- (101)-oriented α-cristobalite SiO2 with a single-silanol surface concentration of 4.9 × 10¹⁴ cm⁻², C atom (in C2H7O3Si; bonded to 3 H and O; one of 2 alike) of the adsorbed product of the step O-Si(nPr)(OMe)2* + H2O → O-Si(OH)(OMe)2* + C3H8 (earlier: Si(nPr)(OMe)3 binds at O-H and loses OMe as MeOH), surface concentration Γ = 0.61 nm⁻²: r²SCAN+rVV10 (remark: the product may have lower forms) C-H bond distance 1.09 Å, C-O bond distance 1.43 Å, vertical position with respect to the top non-H surface atom prior to adsorption 1.7 Å